Crystal, System, Method, Remark, Areal density of contacts from the film's Zr to the electrode's Ti [per nm²], Shortest length of contacts from the film's Zr to the electrode's Ti [Å], Mean length of contacts from the film's Zr to the electrode's Ti [Å]
a shorted capacitor of polar (Pca21) Hf0.5Zr0.5O2 (001) between N-ended TiN(111) electrodes, "6 cation planes thick, ordered alloy, rock-salt TiN strained to fit the film, abrupt single-domain model, polarization counted from cubic fluorite, at the interface that the polarization points away from", r2SCAN+rVV10, not checked against measurements; an electrode reconstructed, 6.3, 3.31, 3.71
ferroelectric Pca2_1 Hf0.5Zr0.5O2(001) film sandwiched between Ti(0001) electrodes under short-circuit conditions, "8 cation planes thick, ordered alloy, hcp Ti strained to fit the film, abrupt single-domain model, polarization counted from cubic fluorite, at the interface that the polarization points toward", r2SCAN+rVV10, not checked against measurements; the film became distorted at an interface; the film reconstructed here, 15.1, 2.91, 3.40